Simulation summary

Task: estimate the LAK on r²SCAN geometries result for an O atom (bonded to 2 In, 1 Ga and 1 Zn; to 2 In and 1 Ga without the defect; 3.43 Å from the defect) at an O vacancy holding two H (charge +2; as one H on metal and a hydroxyl; the missing O was bonded to 2 Ga and 1 Zn; nearest metals Ga at 1.7 Å, Ga at 1.9 Å, In at 4.0 Å, Ga at 4.0 Å and Zn at 4.2 Å) in a-InGaZnO4 (low density, 5.24 g/cc) (remark: such values missed their lab check; a learned potential made the glass).
Answer: oxygen-17 quadrupolar coupling C_Q -2.43 MHz